DFT results

r2SCAN+U+rVV10 run on Cl6 Mn1 Pu1 (C2/m) finished: electron mass within layers = 4.3 m_e, electron density of states mass = 12 m_e, effective density of conduction states at 300 K = 1.1e+21 per cm³, distance to the next conduction band of its spin = 0.15 eV, hole mass = 3.2 m_e, hole mass within layers = 2.3 m_e